Calculated properties

Q: What does r2SCAN meta-GGA give for interstitial S at an asymmetric Σ75 (3 4̄ 0)/(2 1̄1 10) GB in fcc Cu, 52.2° (ML-potential energy ranking 3 of 62 (1 = lowest energy), solute loading 1.04 atoms per nm²)?
A: The shortest S-Cu distance is 2.20 Å, the Bader charge of the S solute is -0.82 e and the Voronoi volume of the S solute is 11.3 Å³.